Computed values

At the optB88-vdW//r²SCAN+rVV10 level, tricarbonyl(trimethylenemethane)ruthenium adsorbed on a full inhibitor layer of (dimethylamino)trimethylsilane (bound by SiMe3(NMe2) → SiC5H14N* + ½ H2; 2.0 per nm²), less one molecule per cell, on bare W(110) (1.48 nm² cell) (remark: not checked against measurements) shows a molecular adsorption energy (negative if bound) of -4.59 eV.

At the r2SCAN level, substitutional Ni in Ge (total magnetic moment 1 μB for q = -1 and 2 μB for q = -2) (remark: the spin is unsure; such values missed their lab check) shows an emission width at 0 K (hole capture at charge -2) of 0.04 eV.

According to RPBE on r²SCAN+rVV10 geometries, a shorted capacitor of tetragonal (P4mm) PbTiO3 (001) between V(001) electrodes (17 cation planes thick, ending in PbO, bcc V strained to fit the film, abrupt single-domain model) (remark: the same calculation in r2SCAN+rVV10 missed its lab check; the electrode is strained by up to 7.9%; carriers spilled into the film in r2SCAN+rVV10, so barriers and fields reflect a pinned band edge, not the interface; includes any change in the interface's bonding) has a change in the electron barrier on polarization switching (pointing away from the electrode minus toward it) of -0.04 eV.

At the transition-state theory with Eckart tunneling on CCSD(T)//ωB97X-D3(BJ) (ωB97X-V for some structures) level, the silylation channel of the gas-phase MoOCl₄ + SiH₂Cl₂ reaction leading to MoO(SiHCl₂)Cl₃ + HCl (remark: not checked against measurements; its basis overbinds saddles with such heavy atoms, so the barrier is probably too low) shows a log10 of the rate constant in cm³ molecule⁻¹ s⁻¹ (100 °C, high-pressure limit) of -32.1, a log10 of the rate constant in cm³ molecule⁻¹ s⁻¹ (200 °C, high-pressure limit) of -28.4, a log10 of the rate constant in cm³ molecule⁻¹ s⁻¹ (300 °C, high-pressure limit) of -25.9 and a log10 of the rate constant in cm³ molecule⁻¹ s⁻¹ (400 °C, high-pressure limit) of -24.1.

At the optB86b-vdW on r²SCAN geometries level, Ti-site Ge in Ti₂N [P4₂/mnm] (chemical potentials bounded by the elemental phases or spontaneous vacancy formation, competing compounds not considered) (remark: not checked against measurements) shows a solution energy (Ti-rich, Ge from bulk Ge) of 3.52 eV and a solution energy (N-rich, Ge from bulk Ge) of 1.34 eV.

According to HSE06-D3(BJ)//r²SCAN+rVV10, the etch step (*Si)SiH(OH)2 + HF(g) → *SiH + SiHF(OH)2(g) (HF breaking the last Si-Si back bond) on Si(111):H (1 H per top Si) (cell area 1.15 nm²) (remark: r2SCAN+rVV10 missed its lab check on barriers) has an activation barrier (from the adsorbed state) of 1.68 eV, a transition-state energy (relative to the separated reactants) of 1.24 eV and a reverse barrier (from the adsorbed products) of 2.64 eV.

At the r2SCAN level, interstitial W diffusion in 4H-SiC [P6₃mc] (path: the lowest for long-range travel within one plane, charge 0) (remark: a rival form or path lies close; not checked against measurements) shows a lowest principal value of the saddle's elastic dipole less the ground state's orientation average (positive if it expands the crystal) of -7.9 eV, a middle principal value of the saddle's elastic dipole less the ground state's orientation average (positive if it expands the crystal) of 5.6 eV and a highest principal value of the saddle's elastic dipole less the ground state's orientation average (positive if it expands the crystal) of 28.3 eV.

According to HSE06, Zn-site Pd in ZnO (total magnetic moment 2 μB for q = 0 and 1 μB for q = -1) (remark: from an extrapolated curve; such barriers missed their lab check, and real ones can be far lower) has a Marcus capture barrier (electron capture at charge 0) of 0.22 eV and a Marcus capture barrier (hole capture at charge -1) of 0.45 eV.

At the r²SCAN+rVV10 level, the reaction In(C2H5)2* + F* + Zn(C2H5)2(g) → In(C2H5)3* + ZnF(C2H5)(g) at a top In atom (originally bonded to 6 F) on (01-12) InF₃ surface (1.17 nm² supercell) (remark: not checked against measurements; a ligand is more a radical than an anion; a state may be metastable; electrons also move or pair; its electronic state is in doubt) shows a reaction energy of the ligand's uptake of 2.18 eV.

At the r2SCAN level, an O atom (bonded to 2 In and 1 Zn at 1.94 to 2.17 Å) in amorphous InGaZnO₄ generated with a cooling rate of 270 K/ps (pristine, quenched model 8) (remark: such values missed their lab check; a learned potential made the glass) shows a quadrupole coupling C_Q of ¹⁷O of 4.20 MHz and a field-gradient asymmetry η of 0.29.

At the a collision-limit estimate on ωB97M-V//PBE0-D3(BJ) level, the gas-phase reaction Zr(NMe2)3 → Zr(NMe2)2 + NMe2 (remark: not checked against measurements; spin-contaminated; a ground state's spin is unsure) shows a log10 of an upper bound on the high-pressure rate constant in s⁻¹ (200 °C) of -22.2, a log10 of an upper bound on the high-pressure rate constant in s⁻¹ (300 °C) of -15.0 and a log10 of an upper bound on the high-pressure rate constant in s⁻¹ (400 °C) of -9.9.

According to HSE06, Hf-site Si next to Hf-site Mg in o-HfO₂ [Pca2₁] (charge-state-specific ground-state geometry) (remark: not checked against measurements) has a relaxation volume (charge -2, Fermi level at the valence band top) of -1.7 Å³, a relaxation volume (charge -2, Fermi level at the conduction band bottom) of -4.6 Å³, a slope of the formation energy with tensile biaxial strain in the (001) plane (charge -2, Fermi level at the valence band top) of 112 meV/% and a slope of the formation energy with tensile strain under uniaxial stress along [100] (charge -2, Fermi level at the valence band top) of 39 meV/%.

According to RPBE//rev-vdW-DF2, CCCC(CF)O(ads) on Al-terminated CuAl₂(001), θ phase (remark: the same calculation in rev-vdW-DF2 missed its lab check; the surface itself rearranges) has a formation energy (against CH4(g), H2O(g), HF(g) and H2(g)) of 10.07 eV.

At the rev-vdW-DF2 level, Al(CH₂CHCH₂)(C₂H₅)₂(ads) → Al(CH₂CHCH₂)(C₂H₅)(ads) + C₂H₅(ads) on mixed-terminated (Al/Ir) IrAl(110) shows a Al-C distance in the transition state (breaking bond) of 2.80 Å, a magnitude of the transition state's imaginary frequency (rigid slab) of 16 cm-1, a net Bader charge on the adsorbate in the transition state of 0.25 e and a zero-point correction to the forward barrier of 0.00 eV.

At the transition-state theory on r²SCAN+rVV10 level, MoO2Cl2 adsorbed on a full inhibitor layer of acetylacetone (enol) (bound by Hacac + OH* → C5H7O2* + H2O; 3.6 per nm²), less one molecule per cell, on a-Al₂O₃ (7.2 OH/nm²) (supercell area 1.11 nm², p_gas = 10 Pa) (remark: not checked against measurements; it binds more strongly between the inhibitors; one patch of a glass that a learned potential made; rates may be too high at low temperature; the slab has a lower form; with estimated vibrations) shows a log10 of the equilibrium fractional coverage by the intact molecule, ignoring reactions (400 °C) of -10.4.

According to LDA, tetragonal (P42/nmc) HfO2 with Gd on 3.12% of the cation sites and F on 1.56% of the anion sites (stress-free, one quasi-random Hf31GdO63F cell) (remark: not checked against measurements; 4f levels left out) has a calculated band gap (counting any defect levels) of 4.44 eV.

According to a collision-limit estimate on ωB97M(2)//PBE0-D3(BJ), the gas-phase reaction [InCl2(OH)]2 → 2 InCl2(OH) (remark: not checked against measurements) has a log10 of an upper bound on the high-pressure rate constant in s⁻¹ (200 °C) of -4.5, a log10 of an upper bound on the high-pressure rate constant in s⁻¹ (300 °C) of -0.1 and a log10 of an upper bound on the high-pressure rate constant in s⁻¹ (400 °C) of 2.9.

According to B2GP-PLYP-D3(BJ)//ωB97X-D3(BJ), electron-impact ion-pair formation from gas-phase SF₄Br giving SF₃Br⁺ and F⁻ (remark: not checked against measurements; a species has a lower, rearranged form; the neutral has a lower form) has a thermochemical threshold energy at 0 K of 7.73 eV.

At the RPBE ΔSCF on r²SCAN+rVV10 geometries level, a Si atom (bonded to H and 3 C) of intact adsorbed SiHMe3 on Ru(0001)-(2×2) with 0.25 ML of O in hcp sites (θ = 0.99 nm⁻²) (remark: its lab check passed, but had no case like this; at best metastable, as a reacted form is lower) shows a core-level Si 2p3/2 binding energy (from the Fermi level, calibrated to one measured line) of 100.34 eV.

At the HSE06 + transition-state theory with r²SCAN prefactors level, H_i defect in amorphous In-Zn oxide, cation ratio In:Zn = 5:1 (174-atom cell, configuration 5) (remark: a learned potential made the glass; the activation energy is too high, to judge by measurements) shows a log10 of the defect's diffusivity in cm²/s (charge +1, at 100 °C) of -18.6, a log10 of the defect's diffusivity in cm²/s (charge +1, at 200 °C) of -14.8, a log10 of the defect's diffusivity in cm²/s (charge +1, at 300 °C) of -12.3 and a log10 of the defect's diffusivity in cm²/s (charge +1, at 400 °C) of -10.5.

According to r²SCAN on r²SCAN+rVV10 geometries, a surface Ir atom (bonded to O and 9 Ir, and to Zr of the adsorbate; 1.2 Å below the adsorbate-free surface's top heavy atom) beside intact adsorbed ZrCl4 on Ir(111)-(2×2) with 0.25 ML of O in fcc sites (θ = 0.98 nm⁻²) has a Bader charge of Ir (ground state) of -0.05 e and a Bader charge of Ir (with the core hole, counting its charge) of -0.19 e.

At the B3LYP-D4/C-PCM level, the intermediate in the aqueous cleavage of the In-N bond of In(OH)2(H2O)-NHIn(OH)2(H2O) (a cluster model of InN) by HF (3 further explicit waters, etchant at 1 mol/L, a path on which the metal first binds the new group; at this point: with the bond whole and a new group other than water on the metal) shows a In-N distance (bond to the leaving group) of 2.205 Å, a In-F distance (new bond) of 2.096 Å and an angle between the new bond and the bond to the leaving group of 91 degrees.

At the PBE0-D3(BJ)//ωB97X-D3(BJ) level, the gas-phase dissociative ionization e⁻ + Htriaz → (CH3)2CHNHNNC(CH3)2 + H⁺ + 2 e⁻ (parent molecule: 1,3-diisopropyltriazene) shows a thermochemical threshold energy at 0 K of 16.71 eV.

At the LDA level, polar orthorhombic ZrO₂ (space group 29) with a cation-site Ce fraction of 18.8% (0 GPa, Zr₂₆Ce₆O₆₄ quasirandom supercell, single configuration) (remark: not checked against measurements) shows a mean optical permittivity of 5.94.

According to r2SCAN, interstitial S in NiAl [Pm-3m] (most stable site, S next to 4 Ni and 2 Al) has a Bader charge of S of -1.46 e and a Bader volume of S of 15.9 Å³.

According to harmonic transition-state theory on rev-vdW-DF2, the splitting of surface-bound SiH₂I₂ into surface-bound SiH₂I and I on the Ni/Si-terminated (111) face of NiSi already carrying 2.6 adsorbed silicon atoms per square nanometer (supercell area of 1.16 nm²) (remark: this method missed its lab check on clean surfaces' barriers) has a log10 of the forward rate constant in s⁻¹ (200 °C) of 7.9, a log10 of the forward rate constant in s⁻¹ (300 °C) of 8.7, a log10 of the forward rate constant in s⁻¹ (400 °C) of 9.2, a log10 of the backward rate constant in s⁻¹ (300 °C, per site at unit coverages) of 0.8 and a log10 of the reaction probability per collision from the gas (300 °C) of -3.1.

According to harmonic transition-state theory on rev-vdW-DF2, the reaction Ti(CH3)CpCl2* + H* → TiCpCl2* + CH4* on Al-terminated γ-TiAl(110) (remark: this method missed its lab check on barriers; the barrier may be far too high, as the path may not begin at the reactant's lowest pose) has a log10 of the forward rate constant in s⁻¹ (200 °C, per site at unit coverages) of -2.9, a log10 of the forward rate constant in s⁻¹ (300 °C, per site at unit coverages) of -0.1, a log10 of the forward rate constant in s⁻¹ (400 °C, per site at unit coverages) of 2.0 and a log10 of the backward rate constant in s⁻¹ (300 °C, per site at unit coverages) of -8.0.

According to LAK + defect scattering theory, substitutional In in Rh [Fm-3m] has a residual resistivity in the dilute limit of 3.14 μΩ cm per at.%.

According to HISS, Si-site C complexed with H in the vicinity of the Si(001)–SiO₂ interface (3.8 Å deep in Si, measured from interface 1) (remark: one site in one model; shallow levels aren't counted) has a stable charge with the Fermi level at the VBM of Si of 0.00 e and a stable charge with the Fermi level at the CBM of Si of -1 e.

According to CCSD(T)//ωB97X-D3(BJ), the gas-phase dissociation P(NMe2) → P + NMe2 (remark: not checked against measurements; spin-contaminated) has a bond dissociation energy at 0 K of 2.77 eV.

According to PBE0-D3(BJ)//ωB97X-D3(BJ), the reaction BF₃(OH₂)(g) + e⁻ → BF₂(OH₂)⁺(g) + F(g) + 2e⁻ (remark: not checked against measurements) has a thermochemical threshold energy at 0 K of 12.97 eV.

At the rev-vdW-DF2//r²SCAN+rVV10 level, the reaction O-SiMe2(NMe2)* + H → O-SiMe2(NMeCH2)* + H2 (hydrogen abstraction by a radical; following O-H* + SiMe2(NMe2)2 → O-SiMe2(NMe2)* + HNMe2; the grafted Si is bonded to one O of the surface) on α-cristobalite SiO2(101) with 4.9 single silanols per nm² (1.63 nm² cell) (remark: not checked against measurements) shows an activation barrier (from the adsorbed state) of -0.01 eV, a transition-state energy (relative to the separated reactants) of -0.07 eV, a reverse barrier (from the adsorbed products) of 0.47 eV and an overall barrier (largest rise from any state to a later one, desorption included) of 0.04 eV.